crystal & symmetry & system & method & remark & result \\
\hline
full-Heusler FeCo$_2$Ge & - & Cu on the Fe site, 1-in-8 replacement & r²SCAN+rVV10 & - & electronic density of states near the Fermi level (within about 0.4 eV) 0.280 states/eV per atom; spin polarisation in the vicinity of the Fermi level 22.89 %; total spin moment per cell 41.01 Bohr magnetons; maximum spin magnetic moment on a single atom 3.075 Bohr magnetons \\
TiPd$_2$ & I4/mmm, #139 & Pb on the Pd site, 1-in-18 replacement & r²SCAN+rVV10 & - & electronic density of states near the Fermi level (within about 0.4 eV) 0.506 states/eV per atom \\
Nb$_8$ReN$_9$ & R3m, #160 & widely separated impurity pair & HSEsol & - & electronic density of states near the Fermi level (within about 0.4 eV) 0.228 states/eV per atom \\
HfTiF$_6$ & Fm$\bar{3}$m, #225 & O on the F site, with 4.17% oxygen & DFT (r2SCAN) & doubtful: the run may have ended in a false, metastable or unconverged electronic or spin state & electronic density of states near the Fermi level (within about 0.4 eV) 0.266 states/eV per atom; spin polarisation in the vicinity of the Fermi level 99.51 % \\
Ta$_4$AlC$_3$ MAX phase & - & O on the C site (site 2 of 2), with 4.17% oxygen & DFT (PBEsol) & - & electronic density of states near the Fermi level (within about 0.4 eV) 0.331 states/eV per atom \\
CrRh3 & Pm-3m & - & OFR2 & - & electronic density of states near the Fermi level (within about 0.4 eV) 1.062 states/eV per atom; spin polarisation in the vicinity of the Fermi level 27.53 %; maximum spin magnetic moment on a single atom 2.205 Bohr magnetons \\
Y$_2$Ge & P31m, #157 & - & HISS & - & electronic density of states near the Fermi level (within about 0.4 eV) 0.798 states/eV per atom \\
Ti$_2$MoCu & Fm$\bar{3}$m, #225 & - & hybrid DFT (HSE06) & - & electronic density of states near the Fermi level (within about 0.4 eV) 0.619 states/eV per atom \\
Ti2Pt2NiCuZn2 & P-4m2 & neutral Ni vacancy, 32-atom cell & DFT (PBEsol) & - & electronic density of states near the Fermi level (within about 0.4 eV) 0.713 states/eV per atom \\
CaPd$_6$As$_4$ & P$\bar{6}$m2, #187 & Zn on the As site (9-fold site), 1-in-12 replacement & DFT (r2SCAN) & - & electronic density of states near the Fermi level (within about 0.4 eV) 0.455 states/eV per atom \\
Nb$_2$Mo$_2$S$_5$Se$_3$ & P1, #1 & - & DFT (LDA) & - & electronic density of states near the Fermi level (within about 0.4 eV) 0.592 states/eV per atom \\
CaZn$_2$GaSi & I$\bar{4}$m2, #119 & - & N12 & - & electronic density of states near the Fermi level (within about 0.4 eV) 0.271 states/eV per atom \\